[r2SCAN+rVV10] α-cristobalite SiO₂(101) with a single-silanol density of 4.9 nm⁻², band of the O-H stretch of OH bonded to Si (one mode per cell) at the reacting site after the step O-SiMe3* + SiCl4 → O-SiCl3* + SiMe3Cl (earlier: SiMe3(NMe2) binds at O-H and loses NMe2 as HNMe2), 1.6 nm² cell (remark: the product may have lower forms): mean length of the stretching bonds = 0.960 Å, Cartesian force constant between the bond's two atoms (along the bond) = 50.4 eV/Å²
[GGA-PBEsol] bare Ru(0001), band of the Si-H stretch of SiH bonded to three Ru (one mode per cell) at the reacting site after the step SiH3* → SiH2* + H* (earlier: SiH4 dissociates at its bond to H), 1.0 nm² cell (remark: other bonds also changed, which the equation doesn't show; the product may have lower forms): mean length of the stretching bonds = 1.506 Å
[rev-vdW-DF2] Si(110) with adsorbed H covering the rest of the surface, band of the antisymmetric Si-H stretch of SiH3 bonded to Si (one mode per cell) at the reacting site after the step Si2H6(g) → Si2H5* + H* (at two bonded surface atoms (bare Si and bare Ge)), 1.3 nm² cell (remark: the product may have lower forms): mean length of the stretching bonds = 1.495 Å
[rev-vdW-DF2] (0001) surface of β-Si₃N₄ bearing 6.0 NH₂ and 6.0 NH per square nanometer, band of the symmetric N-H stretch of NH2 bonded to Hf (the lower in wavenumber of 2 such; one mode per cell) at the reacting site after the step N-H* + N-Hf(NH2)3* → (N)2Hf(NH2)2* + NH3 (earlier: HfCl4 binds at N-H and loses Cl as HCl, then NH3 replaces the grafted group's Cl with NH2, releasing HCl (three times)), 1.5 nm² cell (remark: the product may have lower forms): mean length of the stretching bonds = 1.025 Å
[GGA-PBEsol] bare Mo(110), band of the N-C stretch of CH3 bonded to N (mixed with the N-C stretch of CH2 bonded to two Mo and N; one mode per cell) at the reacting site after the step NMe2* → MeN=CH2* + H* (earlier: NMe2 is adsorbed alone), 1.1 nm² cell (remark: the product may have lower forms): mean length of the stretching bonds = 1.458 Å
[GGA-PBEsol] amorphous InGaZnO₄ with a surface OH density of 6.9 nm⁻², band of the Ga-O stretch of O bonded to Ga and Si (one mode per cell) at the reacting site after the step O-SiH2(NHtBu)* + H2O → O-SiH2(OH)* + tBuNH2 (earlier: SiH2(NHtBu)2 binds at O-H and loses NHtBu as tBuNH2), 1.2 nm² cell (remark: one small patch, and a learned potential made the glass; the product may have lower forms): mean length of the stretching bonds = 1.803 Å
[rev-vdW-DF2] Ir(111) with no preadsorbed species, band of the Ir-Si stretch of Si bonded to three C and Ir (mixed with the skeletal bend at Si bonded to three C and Ir; one mode per cell) at the reacting site before the step SiMe3* → SiMe2* + Me* (earlier: SiMe3(NMe2) dissociates at its bond to NMe2), 1.0 nm² cell: mean length of the stretching bonds = 2.434 Å